First-principles data

Crystal; Space group; Theory; Calculated band gap [eV]; measured
wurtzite zinc selenide; -; HSE06@PBE; 2.45; band gap 2.8 eV (wurtzite, 0 K, direct)
cesium silver antimony chloride double perovskite; -; HSE06@PBE; 2.16; -
K2S; Fm-3m; HSE06@PBE; 3.22; -
TiGe2O6; C2; HSE06; 5.79; -